Simulation summary

Q: What does SevenNet-l3i5 (machine-learned potential) give for Mn₃Nb₂Ti in P4/mmm (+1% axial strain in the [100] direction)?
A: The volume per atom is 14 Å³ per atom.

Task: estimate the GGA-PBEsol result for Pb2CdSe3 in P-3m1.
Answer: volume per atom 26 Å³ per atom

Task: estimate the AM05 result for ScSr₂O₃Cl in P4/nmm.
Answer: volume per atom 17 Å³ per atom

Task: estimate the SOGGA result for ordered Ga₀.₂Al₀.₈P₀.₄As₀.₆ in Imm2.
Answer: volume per atom 22 Å³ per atom